First-principles data

- Li2HfF6 in P-31m: r²SCAN 11 component of the elastic stiffness tensor in Voigt notation 111 GPa, 12 component of the elastic stiffness tensor in Voigt notation 33.0 GPa, 13 component of the elastic stiffness tensor in Voigt notation 47.3 GPa, 33 component of the elastic stiffness tensor in Voigt notation 130 GPa, 44 component of the elastic stiffness tensor in Voigt notation 53.3 GPa, 15 component of the elastic stiffness tensor in Voigt notation -9.7 GPa
- Sc2Pd6B in R-3m: r²SCAN 11 component of the elastic stiffness tensor in Voigt notation 251 GPa, 12 component of the elastic stiffness tensor in Voigt notation 131 GPa, 13 component of the elastic stiffness tensor in Voigt notation 129 GPa, 33 component of the elastic stiffness tensor in Voigt notation 219 GPa, 44 component of the elastic stiffness tensor in Voigt notation 22.8 GPa, 14 component of the elastic stiffness tensor in Voigt notation -12.5 GPa
- trigonal Pr2SnI2 in #164: r2SCAN+rVV10 shifted to the HSE06 gap (remark: 4f levels left out) calculated energy difference ΔE (absorption onset minus band gap) 0.39 eV, direct absorption edge (α = 10 μm⁻¹) 0.65 eV, α_direct at λ = 589 nm 17 per μm, photovoltaic efficiency limit of a 0.5 μm film from direct optical transitions 1.0 %
- hexagonal Sc3Ru2PdGa3 in #189: r²SCAN Ru quadrupolar coupling constant C_Q (absolute value) 64.5 MHz, highest NQR transition frequency for Ru 19.3 MHz, electric field gradient V_zz at Pd 6.85 ×10²¹ V/m², EFG asymmetry (Pd) 0.00, Pd quadrupolar coupling constant C_Q (absolute value) 109 MHz, highest NQR transition frequency for Pd 32.8 MHz